| formula | symmetry | system | functional | result |
|---|---|---|---|---|
| monoclinic SrAg2GeSe2S2 | C2 | - | r²SCAN | field gradient Vzz (Ag) -12.1 ×10²¹ V/m²; field gradient's asymmetry (Ag) 0.80; field gradient Vzz (Sr) -3.07 ×10²¹ V/m²; field gradient's asymmetry (Sr) 0.21; quadrupole coupling size (Sr) 22.7 MHz; highest NQR line (Sr) 3.76 MHz |
| orthorhombic C8H2Cl2N2O2 | Pnma | - | r2SCAN+rVV10 | electrons per atom (filled shells, C 2p) 2.3; band centre from the valence band top (filled shells, C 2p) -5.65 eV; electrons per atom (filled shells, H 1s) 0.4; band centre from the valence band top (filled shells, H 1s) -9.05 eV; electrons per atom (filled shells, O 2p) 4.6; band centre from the valence band top (filled shells, O 2p) -5.23 eV |
| tetragonal Ca3ScSe4 | P4/mmm | - | r²SCAN | reflectance (450 nm) 18 %; reflectance (550 nm) 13 %; reflectance (633 nm) 8 %; reflectance (650 nm) 8 % |
| CsLiSnSe2 | C2/m | - | r2SCAN + spin-orbit coupling | r2SCAN gap with the coupling 1.54 eV |
| monoclinic Ca2Mg3Pt2Sn | Cm | - | r²SCAN | electrons per atom (filled shells, Pt 5d) 9.4; band centre from the Fermi level (filled shells, Pt 5d) -3.28 eV; electrons per atom (filled shells, Sn 5s) 1.7; band centre from the Fermi level (filled shells, Sn 5s) -7.52 eV; electrons per atom (filled shells, Sn 5p) 3.6; band centre from the Fermi level (filled shells, Sn 5p) -2.75 eV |
| hexagonal Y6WBi2 | P-62m | - | r2SCAN+rVV10 | electrons per atom (filled shells, Y 4d) 2.0; band centre from the Fermi level (filled shells, Y 4d) -1.56 eV; electrons per atom (filled shells, W 5d) 5.1; band centre from the Fermi level (filled shells, W 5d) -1.25 eV; electrons per atom (filled shells, Bi 6s) 1.6; band centre from the Fermi level (filled shells, Bi 6s) -11.31 eV |
| hexagonal Sc3PdCu2Al3 | P-62m | - | r²SCAN | bulk modulus 109 GPa |
| cubic Mo3FePtN | P213 | - | r²SCAN | states at the Fermi level 0.58 per eV per atom |
| triclinic C26H24CdF2N8O10 | P-1 | - | r2SCAN+rVV10 shifted to the HSE06 gap | refractive index at long wavelengths 1.75; electronic permittivity 3.05; refractive index at 589 nm 1.79; birefringence at long wavelengths 0.362; birefringence at 589 nm 0.411; Abbe number 22 |
| cubic MgTiRuIr | F-43m | 99Ru Mössbauer effect | r²SCAN | isomer shift against Ru metal (Ru) -0.26 mm/s; quadrupole coupling (Ru) 0.00 mm/s |
| triclinic C14H14O4 | P-1 | - | r2SCAN+rVV10 | mean Bader charge (C) 0.24 e; mean Bader charge (H) 0.10 e; mean Bader charge (O) -1.21 e |
| rhombohedral Rb2UTa3O12 | R-3m | - | r²SCAN | net magnetic moment 0.04 μB/atom |
| tetragonal Ti2VPt | P42/mmc | - | r²SCAN | resistivity times mean free path along worst axis 21.5 ×10⁻¹⁶ Ω m² |
| tetragonal Zr2TiPdN | P4/mmm | - | r²SCAN | electrons per atom (filled shells, N 2p) 4.1; band centre from the Fermi level (filled shells, N 2p) -5.14 eV |
| K4InI5 | I4/mmm | - | r2SCAN+rVV10 shifted to the HSE06 gap | refractive index at long wavelengths 1.92; electronic permittivity 3.70; refractive index at 589 nm 2.05; birefringence at long wavelengths 0.057; birefringence at 589 nm 0.128; onset of direct absorption at 1 per μm 2.48 eV |
| LaRuIrGa2 | I-4m2 | - | r²SCAN | volume 18.8 Å³/atom |
| tetragonal Ca3Pd2Au | P4/mmm | - | r²SCAN | absorption of a small sphere in water (400 to 700 nm) 39 μm²/μm³; absorption of a small sphere in water (700 to 1350 nm) 3.3 μm²/μm³ |
| tetragonal BaLa2Mg3 | P4/mmm | - | r²SCAN | nearest neighbours (La–Mg) 3.44 Å; nearest neighbours (Ba–Mg) 3.78 Å |
| Co2SbAs | Pmma | - | r²SCAN | formation energy -0.03 eV/atom |
| tetragonal Ta4Ir5Sb5 | I-4 | - | r²SCAN | bulk modulus 173 GPa |
| monoclinic Ba6PtAg2 | P21/c | - | r²SCAN | mean Bader basin volume (Ba) 43.5 Å³; mean Bader basin volume (Pt) 43.2 Å³; mean Bader basin volume (Ag) 54.2 Å³ |
| tetragonal NaAcOSe | P4/nmm | - | r²SCAN | mean electron effective mass 0.28 m_e |
| orthorhombic Hf3FeNi2 | Cmmm | - | r²SCAN | volume 15.8 Å³/atom |
| orthorhombic CsEuMnO3 | Cmcm | - | r2SCAN+U | electron density of states mass 11 m_e; effective density of conduction states at 300 K 9.4e+20 per cm³; distance to the next conduction band of its spin 0.00 eV; hole mass 5.0 m_e; hole density of states mass 7.1 m_e; effective density of valence states at 300 K 4.8e+20 per cm³ |